TiSn3S8 [R-3m], +2% biaxial strain in the (11-20) plane by PBEsol => E_strained − E_unstrained 4.389 meV per atom, mean in-plane normal stress in the tension-positive convention 1.760 GPa
HgK2SiTe4 [No. 121], +0.75% [001] uniaxial strain by PBEsol => E_strained − E_unstrained 0.247 meV per atom, uniaxial stress σ (positive in tension) 0.347 GPa
thoreaulite (SnTa2O6), -2% [010] uniaxial strain by r²SCAN+D3(BJ)-ATM => E_strained − E_unstrained 2.484 meV per atom, uniaxial stress σ (positive in tension) -3.015 GPa
bismuth(III) sulfide [No. 56], ε_biax = +0.8% in the (001) plane by PBEsol => E_strained − E_unstrained 0.700 meV per atom, mean in-plane normal stress in the tension-positive convention 0.539 GPa
Cr2MoGe [No. 40], ε_biax = -2% in the (010) plane by MACE-MPA-0 (machine-learned potential) => E_strained − E_unstrained 12.46 meV per atom, mean in-plane normal stress in the tension-positive convention -7.873 GPa
Hg2CdMgSe4 [No. 121], ε_biax = +3% in the (110) plane by PBEsol => E_strained − E_unstrained 11.40 meV per atom, mean in-plane normal stress in the tension-positive convention 2.202 GPa
Pt2Ni3Pb4 [P3m1], -2.25% biaxial strain in the (0001) plane by SevenNet-0 (machine-learned potential) => E_strained − E_unstrained 9.160 meV per atom, mean in-plane normal stress in the tension-positive convention -3.300 GPa
SC16 gallium(III) arsenide, [110] axis strained by +2%, remaining dimensions unchanged by MACE-MPA-0 (machine-learned potential) => E_strained − E_unstrained 2.657 meV per atom, uniaxial stress σ (positive in tension) 1.913 GPa
Ti [P6/mmm], +3.6% shear strain between [11-20] and [1-100] by GFN1-xTB (tight binding) => E_strained − E_unstrained 4.009 meV per atom, shear stress σ_s 1.918 GPa
AuPbBi [P3m1], +2% biaxial strain in the (0001) plane, other dimensions held by r2SCAN (remark: doubtful) => E_strained − E_unstrained 3.579 meV per atom
Mo4W3 [No. 42], +0.8% [001] uniaxial strain by MACE-MPA-0 (machine-learned potential) => E_strained − E_unstrained 1.056 meV per atom, uniaxial stress σ (positive in tension) 2.660 GPa
TiO [P-62m], +0.75% biaxial strain in the (0001) plane by PET-OMat-S (machine-learned potential) => E_strained − E_unstrained 1.663 meV per atom, mean in-plane normal stress in the tension-positive convention 3.334 GPa
zinc-blende InSb [F-43m], +1.6% biaxial strain in the (110) plane by LDA => E_strained − E_unstrained 4.435 meV per atom, mean in-plane normal stress in the tension-positive convention 1.374 GPa
WMoSi3C5 [R3m], -3% biaxial strain in the (0001) plane by MACE-MPA-0 (machine-learned potential) => E_strained − E_unstrained 23.08 meV per atom, mean in-plane normal stress in the tension-positive convention -11.63 GPa
zinc-blende indium(III) phosphide, [001]–[110] shear strain: +4.5% by PET-MAD-S 1.6 (machine-learned potential) => E_strained − E_unstrained 6.320 meV per atom, shear stress σ_s 1.829 GPa
magnesium aluminum oxide [No. 63], ε_biax = +1.2% in the (001) plane by r2SCAN => E_strained − E_unstrained 3.410 meV per atom, mean in-plane normal stress in the tension-positive convention 5.612 GPa